DFT results

| Compound | Symmetry | Method | Other spins edge below the valence band top [eV] | Other spins edge above the conduction band bottom [eV] |
|---|---|---|---|---|
| monoclinic MoNb2O6 | C2/m | r2SCAN+U | 1.04 | 0.14 |